{"formula": "bare rutile GeO2(110)", "case": "ordered monolayer of the alcohol C8H18O (R-OH → RO* + H*, R = octyl, H* on a surface anion), 4.2 molecules per nm², 3 per cell", "xc": "rev-vdW-DF2", "remark": "not checked against measurements; sensitive to the slab's thickness; protons moved, so the layer isn't quite the equation's product", "reaction energy per molecule (from the uncoated surface and the gas, negative if favourable) [eV]": -1.88, "reaction energy per area (from the uncoated surface and the gas, negative if favourable) [eV/nm²]": -7.9}
{"formula": "uncoated rutile-phase TiO2(110)", "case": "ordered monolayer of the thiol C11H25NS (R-SH → RS* + H*, R = 11-aminoundecyl, H* on a surface anion), Γ = 2.61 molecules nm⁻², 1/cell", "xc": "optB88-vdW on rev-vdW-DF2 geometries", "remark": "not checked against measurements; sensitive to the slab's thickness", "reaction energy per molecule (from the uncoated surface and the gas, negative if favourable) [eV]": -2.26}
{"formula": "adsorbate-free monoclinic HfO2(001) surface", "case": "ordered monolayer of the thiol C6H5F9S (R-SH → RS* + H*, R = 1H,1H,2H,2H-perfluorohexyl, H* on a surface anion), Γ = 2.53 molecules nm⁻², 2/cell", "xc": "BEEF-vdW on rev-vdW-DF2 geometries", "remark": "not checked against measurements; the surface may rebuild to a lower form", "reaction energy per molecule (from the uncoated surface and the gas, negative if favourable) [eV]": -1.62}
{"formula": "uncoated rutile-phase SnO2(110)", "case": "ordered monolayer of the phosphonic acid C12H24F3O3P (R-PO(OH)2 → RPO3H* + H*, R = 12,12,12-trifluorododecyl, H* on a surface anion), Γ = 4.66 molecules nm⁻², 2/cell", "xc": "BEEF-vdW on rev-vdW-DF2 geometries", "remark": "not checked against measurements; sensitive to the slab's thickness; not every molecule is bonded to the surface", "reaction energy per molecule (from the uncoated surface and the gas, negative if favourable) [eV]": -2.70}
{"formula": "pristine Ni(111)", "case": "ordered monolayer of the alkyne C14H26 (R-C≡CH → RCC* + ½ H2, R = dodecyl), Γ = 5.5 molecules nm⁻², 2/cell", "xc": "optB88-vdW on rev-vdW-DF2 geometries", "remark": "not checked against measurements", "reaction energy per molecule (from the uncoated surface and the gas, negative if favourable) [eV]": -3.03}
{"formula": "clean hexagonal La2O3(0001) slab", "case": "ordered monolayer of C6H6O (R-OH → RO* + H*, R = phenyl, H* on a surface anion), Γ = 3.74 molecules nm⁻², 2/cell", "xc": "optB88-vdW on rev-vdW-DF2 geometries", "remark": "not checked against measurements; includes a rearrangement of the surface", "reaction energy per molecule (from the uncoated surface and the gas, negative if favourable) [eV]": -1.98}
{"formula": "bare RuAl(110)", "case": "ordered monolayer of the carboxylic acid C7H5F9O2 (R-COOH → RCOO* + ½ H2, R = 1H,1H,2H,2H-perfluorohexyl), 2.66 molecules per nm², 1 per cell", "xc": "optB88-vdW on rev-vdW-DF2 geometries", "remark": "not checked against measurements; r2SCAN+rVV10's magnetism here may be an artefact", "reaction energy per molecule (from the uncoated surface and the gas, negative if favourable) [eV]": -1.94}
{"formula": "pristine Re(0001)", "case": "ordered monolayer of the carboxylic acid C13H26O2 (R-COOH → RCOO* + ½ H2, R = dodecyl), Γ = 4.36 molecules nm⁻², 2/cell", "xc": "rev-vdW-DF2", "remark": "not checked against measurements", "reaction energy per molecule (from the uncoated surface and the gas, negative if favourable) [eV]": -2.38, "reaction energy per area (from the uncoated surface and the gas, negative if favourable) [eV/nm²]": -10.4, "work function of the uncoated surface [eV]": 5.29}